Calculated properties

Task: estimate the DFT (PBEsol) result for the (10-10) surface of MnCo (space group P-3m1) (8.5 Å film) (remark: doubtful).
Answer: density of states N(E) averaged over approximately E<sub>F</sub> ± 0.2 eV 1.393 states/eV per atom, spin polarization near E<sub>F</sub> -3.47 % and highest spin magnetic moment among all atomic sites 1.968 μB

Q: What does DFT (PBEsol) give for an Y<sub>Mo</sub> center (site 2 of 2) in beta′-molybdenum(VI) oxide (1 of 8 replaced)?
A: The energy of substitution is 2.43 eV.